Calculated properties

Q: What does HSE06 give for Sn on Sb's site in zinc-blende GaSb (space group F-43m) (with the pure elements as reservoirs) (remark: an unsure finite-size correction; not checked against measurements)?
A: The formation energy for EF in the middle of the band gap is 0.63 eV, the defect charge state q (EF at midgap) is -1 e, the defect formation energy at the valence band maximum (q = 0) is 0.96 eV and the defect formation energy at the valence band maximum (q = -1) is 1.07 eV.

Q: What does r2SCAN give for an O atom (of a hydroxyl; neighbours Ga at 1.92 Å (which has 4 O), Ga at 1.92 Å (4 O); H at 0.983 Å; 0.98 Å from the defect) at interstitial H (charge -1; as a hydroxyl; nearest metals Ga at 2.3 Å, Ga at 2.4 Å, Ga at 3.0 Å, Ga at 3.0 Å and Ga at 3.1 Å) in low-density a-InGaZnO4 (ρ = 5.53 g/cm³) (remark: not checked against measurements; a learned potential made the glass; metals trap two of the electrons, and in HSE06 such forms are almost never as stable as charge +1; includes a lasting rearrangement of the glass; without the cell's charged background, about 0.2 eV higher per unit of positive charge; with the core hole its sign may differ)?
A: The initial-state oxygen 1s core-electron binding energy minus its mean value in the film without defects is 1.28 eV and the initial-state oxygen 1s core-electron binding energy minus that of the same atom without the defect is 1.70 eV.

Task: estimate the RPBE//rev-vdW-DF2 result for CH3CH2C* → CH3CHC* + H* on the Mo/N-terminated β-Mo2N(001) surface.
Answer: Ea from the adsorbed reactant 0.39 eV

Task: estimate the CCSD(T)//PBE0-D3(BJ) result for the gas-phase reaction Hf(OMe)4 → HfH(OMe)3 + HCHO (remark: not checked against measurements; the saddle lies below the separated products).
Answer: one-step enthalpy of the transition state relative to the reactants at 298 K 234.9 kJ mol⁻¹

Q: What does r2SCAN+rVV10 give for a Pca2_1 ZrO2 (100) slab in vacuum (6 cation layers) (polar c axis, 2×1 supercell, clean surfaces) (remark: not checked against measurements)?
A: The cation-plane spacing d(1–2), numbered from the outermost plane, mean of top and bottom is 2.670 Å, the cation-plane spacing d(2–3), numbered from the outermost plane, mean of top and bottom is 2.660 Å and the cation-plane spacing d(3–4), numbered from the outermost plane, mean of top and bottom is 2.653 Å.

Q: What does RPBE//rev-vdW-DF2 give for the reaction Al(CH3)2I* → Al(CH3)2* + I* on Cu(111) (remark: no saddle was found on the path)?
A: The E_max(proposed path) − E(adsorbed reactant) is 0.06 eV and the energy of the highest point on the proposed path relative to the gas-phase reactant is -0.42 eV.

Q: What does r2SCAN give for an O vacancy holding one H (charge 0; as H on metal; the missing O was bonded to 3 Zn; nearest metals Zn at 1.6 Å, Zn at 1.7 Å, Zn at 2.8 Å, Zn at 3.1 Å and In at 3.2 Å) in In-Zn-O in the amorphous phase (In:Zn at. ratio 1:2) (remark: not checked against measurements; a learned potential made the glass; this form is never the stable one in HSE06)?
A: The RMS field spread σB of the whole In, Ga and H EPR hyperfine pattern about its center of gravity is 180.8 mT, the standard deviation of the full EPR spectrum due to In, Ga and H hyperfine splittings excluding the largest-contributing nucleus is 5.7 mT and the spin PR (fraction of the ~160-atom supercell) is 0.054.

Q: What does rev-vdW-DF2//r2SCAN+rVV10 give for the reaction In (adatom) + Si (top layer) → In (top layer) + Si (adatom) (an adatom's exchange into the top layer) on clean silicon (001) 2×1 surface under an equibiaxial in-plane strain of −3.0% (surface supercell of 2.22 nm²) (remark: not checked against measurements)?
A: The net energy change on reaction, ΔE is 1.07 eV.